Compound  Symmetry  System  Functional  Result
Bi₂Ba₄Te  I4̄2d, No. 122  temperature: 300  Boltzmann equation in PET-MAD, on a structure that the potential relaxed and DFT didn't  average κL at room temperature (MLIP, BTE) 1.05 W m⁻¹ K⁻¹; lattice thermal conductivity (LTC) along the highest-LTC direction, MLFF-based BTE, 300 K 1.06 W m⁻¹ K⁻¹; smallest eigenvalue of κ_lat (ML potential, phonon BTE, T = 300 K) 1.05 W m⁻¹ K⁻¹; ratio of maximum to minimum directional lattice thermal conductivity at room temperature from the Boltzmann transport equation with a machine learning interatomic potential 1.01; isotropic average of κl at room temperature in the absence of isotopic disorder (MLFF-based Boltzmann transport calculation) 1.06 W m⁻¹ K⁻¹; mean frequency-normalised phonon linewidth at room temperature from MLIP-based Boltzmann transport 1.42 %
delafossite AlAuO₂  R3̄m, No. 166  -  DFT-HSE06  calculated band gap 1.8 eV
Sn₃In₃Li₂  R3̄m, No. 166  (011̄5)-oriented surface  DFT-r2SCAN  E_surf 0.5 J m⁻²
Al₆BeCa₃O₁₃  R3m, No. 160  -  DFT-r2SCAN  bulk modulus 103 GPa
Sr₃Ti₂GeB₆O₁₈  P1̄, No. 2  -  DFT-r2SCAN  mean atomic volume 11 A^3/atom
AlBe₄Ir  F4̄3m, No. 216  -  HSE06 with spin-orbit coupling where it matters, at 300 K  HSE06 electron DOS mass 0.49 mₑ
Sc2Ti3B10  P6/mmm  -  DFT-r2SCAN  magnetic moment 0.0 μB/atom
Zr₄O₇F  Imm2, No. 44  -  DFT-r2SCAN  calculated density 5.19 g/cc; E_compound − E_competing phases 112 meV per atom; atomization energy per atom 7.22 eV per atom
BN  F-43m  -  r²SCAN, for one domain at 0 K  abs(d33) 0.0 pC/N
AuSiP  R3m  -  DFT-r2SCAN  rigidity modulus 43 GPa; Young's modulus (Y) 110 GPa
PdCaO₃  Cmcm, No. 63  -  first-order quasi-harmonic phonons in HSE06 (with r²SCAN's k-mesh correction)  HSE06 volume at room temperature including vibrational effects 11.25 A^3/atom; fraction of the positive expansion contribution compensated by NTE modes (mode Grüneisen parameter γi < 0) at room temperature, calculated with HSE06 0.00 %
ordered Ge₀.₅Si₀.₅O₂  Cmmm, No. 65  (0 1 0)-oriented surface  DFT-r2SCAN  E_surf 1.4 J m⁻²
Cs₄TeI₂  I4/mmm, No. 139  -  r²SCAN+rVV10  ΔEf -1.5 eV per atom
B27 HfB  -  -  DFT-r2SCAN  rigidity modulus 175 GPa; Young's modulus (Y) 407 GPa
Sn₅In₆  I4/mmm, No. 139  -  DFT-r2SCAN  rigidity modulus 6 GPa; Young's modulus (Y) 17 GPa
Cu₁₅Y₂Ca  P6/mmm, No. 191  -  DFT-r2SCAN  calculated band gap 0.0 eV
Ti₃Mg₂Bi₄PbO₁₅  R3c, No. 161  -  DFT-HSE06  mean atomic volume 13 A^3/atom
alpha-W₂HfO₈  -  -  DFT-r2SCAN  calculated density 5.81 g/cc; E_compound − E_competing phases 40 meV per atom; atomization energy per atom 6.77 eV per atom
Ti₃GeN  Cmcm, No. 63  spin-orbit: if heavy  DFT-r2SCAN  300 K resistivity of 8-nm-wide square nanowires from r2SCAN, corrected for spin-orbit interaction where applicable 23.0 μΩ·cm
Ge2O3  R-3c  -  DFT-HSE06  low-frequency dielectric constant 8
MgSb₂As₂Te₆I₂  C222₁, No. 20  without spin polarization  DFT-r2SCAN  mean atomic volume 35 A^3/atom
Eu3Cu2In9  Immm  -  DFT-r2SCAN  rigidity modulus 26 GPa; Young's modulus (Y) 66 GPa
LiMoF4  P21/c  temperature: 300  r²SCAN+U+rVV10  relative weight of four-phonon processes in the scattering of heat-conducting phonons at room temperature (r2SCAN+U Boltzmann transport) 13.6 %; MFP above which phonons contribute half of κL at room temperature from the Boltzmann transport equation with r²SCAN+U 6.1 nm
AlMgF₅  C2/c, No. 15  -  r²SCAN, of the electrons alone, at long wavelengths  optical birefringence 0.014; refractive index (RI) 1.385